Formula; Case; Method; Remark; Result
α-quartz SiO2(10-10) with 7.6 vicinal silanols per nm²; etch step (*O)3Si(OH) + HF(g) + NH3(g) → (*O)2SiF(OH) + *OH + NH3(g) (HF breaking the Si-O back bond, with NH3 as the proton's relay), 1.31 nm² cell; HSE06-D3(BJ)//r²SCAN+rVV10 with a CCSD(T) cluster correction; r2SCAN+rVV10 missed its lab check on barriers; "forward barrier from the adsorbed state 1.52 eV; transition-state energy relative to the separated reactants 0.39 eV; reverse barrier height measured from the adsorbed product state 0.32 eV"
hydroxylated (0001) surface of hexagonal La2O3 with 10.0 OH groups per nm²; "S atom (in C2H5S; bonded to C, and to La of the surface; accepting 4 H bonds from O) of reacted EtSH (split into C2H5S (on La) and H (on O)), coverage 0.83 per nm²"; r²SCAN ΔSCF on r²SCAN+rVV10 geometries; "not checked against measurements; one of several forms of this termination; the surface is metastable, as it has a lower form; other products may be lower"; initial-state part of the S 2p3/2 shift (relative to S bonded to H and C in gaseous EtSH) -2.41 eV